Computed values

Formula  Space group  Case  Theory  DOS near EF (about ±0.4 eV) [states/eV per atom]
CaIr2Si  I41/amd  Pb substituting for Si, 1 in 8  DFT (PBEsol)  0.471